Calculations on the reaction [C5H14NSi]* + NiCp2 → C5H5* + [C5H14NSi]Ni(C5H5)* (NiCp2 = bis(cyclopentadienyl)nickel) at a full inhibitor layer of (dimethylamino)trimethylsilane (bound by SiMe3(NMe2) → SiC5H14N* + ½ H2; 1.9 per nm²) on pristine Ru(0001) (1.57 nm² cell) with r2SCAN+rVV10 (remark: not checked against measurements; from a constrained structure, not a true saddle) yield an apparent activation energy relative to the separated reactants of 2.77 eV and an energy barrier with respect to the adsorbed state of 3.29 eV. With r2SCAN+rVV10, we obtain for the reaction Hf(NMe2)4 → C8H23HfN4* + H* (by C-H scission, on the surface's metal atoms; Hf(NMe2)4 = tetrakis(dimethylamido)hafnium) at a full inhibitor layer of butanethiol (bound by BuSH → C4H9S* + ½ H2; 5.3 per nm²) on tungsten (110) surface with an ordered (2×1) oxygen adlayer in three-fold hollows at half-monolayer coverage (1.70 nm² cell) (remark: not checked against measurements; from a constrained structure, not a true saddle) an apparent activation energy relative to the separated reactants of 3.16 eV, an energy barrier with respect to the adsorbed state of 3.81 eV and a ΔETS = ETS(with inhibitor) − ETS(without inhibitor), best site on each surface of 5.56 eV. With r2SCAN+rVV10, we obtain for the reaction O-H* + HfCp(OMe)3 → O-Hf(OMe)3* + CpH (HfCp(OMe)3 = (cyclopentadienyl)trimethoxohafnium) at a full inhibitor layer of (dimethylamino)trimethylsilane (bound by SiMe3(NMe2) + H* → SiC3H9* + C2H7N; 2.5 per nm²), less one molecule per cell, on amorphous HfO2 with 6.7 OH per nm² (1.19 nm² cell) (remark: not checked against measurements; one patch of a glass that a learned potential made) an apparent activation energy relative to the separated reactants of -0.67 eV, an energy barrier with respect to the adsorbed state of 0.95 eV, a ΔETS = ETS(with inhibitor) − ETS(without inhibitor), best site on each surface of 0.99 eV, a ΔE_rxn (separated reactants → adsorbed products) of -2.33 eV and an overall energy change of reaction from isolated reactants to isolated products of -1.81 eV.